First-principles data

## PtRu$_{6}$Ta$_{5}$ in #71, (0 0 1) facet, film thickness 6.3 Å
HSE06 results
D(E) averaged from about 0.2 eV below to about 0.2 eV above E$_{F}$: 0.562 states/eV per atom

## Ni$_{3}$Nb$_{2}$Si Laves phase, (10$\bar{1}$0) facet, film thickness 12.5 Å
LDA results
D(E) averaged from about 0.2 eV below to about 0.2 eV above E$_{F}$: 1.407 states/eV per atom

## AlCuBaSi$_{2}$ in #119, (1 0 0) facet, film thickness 6.5 Å
r2SCAN results
remark: doubtful: the average over energy may be far from the value at the Fermi level itself, and can even change the other way
D(E) averaged from about 0.2 eV below to about 0.2 eV above E$_{F}$: 0.404 states/eV per atom

## RhTa, (001) surface slab, ~11 Å slab cut parallel to the {0001} planes of the hexagonal parent structure
LDA (VWN) results
D(E) averaged from about 0.2 eV below to about 0.2 eV above E$_{F}$: 0.870 states/eV per atom

## CoPt3 in Pmmm, (110) surface, 8.8 Å film
LDA results
D(E) averaged from about 0.2 eV below to about 0.2 eV above E$_{F}$: 1.425 states/eV per atom
spin polarization near the Fermi level: -29.12 %
highest spin moment of any atom: 1.969 Bohr magnetons

## D019 Ti3Sn in P63/mmc, (10-10) surface, 10.1 Å film
BEEF-vdW results
D(E) averaged from about 0.2 eV below to about 0.2 eV above E$_{F}$: 1.509 states/eV per atom

## alpha-Pt$_{3}$Nb, (1 0 0) facet, film thickness 4.6 Å
r2SCAN results
D(E) averaged from about 0.2 eV below to about 0.2 eV above E$_{F}$: 0.870 states/eV per atom

## In$_{2}$Zr, (001) surface slab, about 14 Å thick, with zinc in place of the outermost indium
HISS results
D(E) averaged from about 0.2 eV below to about 0.2 eV above E$_{F}$: 0.381 states/eV per atom